AlGaN2 (P3m1, no. 156), 2/2 superlattice
functional: DFT-HSE06
Debye temperature Θ_D from the average sound velocity: 760.4 K

FeNi4Pt (Amm2)
functional: EAM (force field)
Debye temperature Θ_D from the average sound velocity: 353.5 K

Sc4Mn2Fe2Si3Ge (Pm), 2 + 2 superlattice
functional: PET-OMat-S (machine-learned potential)
Debye temperature Θ_D from the average sound velocity: 442.9 K

LaCuZn2Ge (Imm2, no. 44)
functional: PET-OMat-S (machine-learned potential)
Debye temperature Θ_D from the average sound velocity: 285.7 K

Zr2NbVC2N2 (Pmm2, no. 25), 1/1 superlattice
functional: SevenNet-0 (machine-learned potential)
Debye temperature Θ_D from the average sound velocity: 576.9 K

Cr4AsP (P4/nmm, no. 129), 2/2 superlattice
functional: DFT-r2SCAN
remark: not the ground state; doubtful
Debye temperature Θ_D from the average sound velocity: 425.4 K

AgAuCu4 (Amm2, no. 38), 1/1 superlattice
functional: EAM (force field)
Debye temperature Θ_D from the average sound velocity: 188.7 K

FeCoPt2 (Pmm2, no. 25)
functional: EAM (force field)
Debye temperature Θ_D from the average sound velocity: 279.3 K

Sc4Ru2LiCu (P4/mmm, no. 123), 1/1 superlattice
functional: DFT-PBEsol
Debye temperature Θ_D from the average sound velocity: 354.3 K

MgZnSi (Pmmn, no. 59), 2/2 superlattice
functional: DFT-PBEsol
Debye temperature Θ_D from the average sound velocity: 385.9 K

CoPdB2 (P21/c, no. 14), 2/2 superlattice
functional: DFT-r2SCAN
Debye temperature Θ_D from the average sound velocity: 457.5 K

Pd4TeS (P-3m1, no. 164), 2/2 superlattice
functional: DFT-PBEsol
Debye temperature Θ_D from the average sound velocity: 201.6 K

Mn2FeIr2CoAlGa (Pmm2, no. 25), 1/1 superlattice
functional: PET-OMat-S (machine-learned potential)
Debye temperature Θ_D from the average sound velocity: 391.9 K

Si2SnGe (P-4m2, no. 115), 1/1 superlattice
functional: MACE-MPA-0 (machine-learned potential)
Debye temperature Θ_D from the average sound velocity: 306.6 K

YBiO4 (C2/c, no. 15)
functional: SevenNet-l3i5 (machine-learned potential)
Debye temperature Θ_D from the average sound velocity: 368.7 K

FePtCo2Pd8 (Pm, no. 6)
functional: MACE-MPA-0 (machine-learned potential)
Debye temperature Θ_D from the average sound velocity: 319.8 K